According to rev-vdW-DF2, CH$_{3}$Br* → CH$_{3}$* + Br* on N/Ti-terminated TiN(100) has a r(C···Br) of the scissile bond in the transition structure of 2.53 Å, an imaginary frequency of the transition state (magnitude, rigid slab) of 182 cm⁻¹, a net atomic Bader charges summed over the adsorbate in the transition state of -0.51 e and a ZPE correction to E$_{a}$,fwd of -0.12 eV.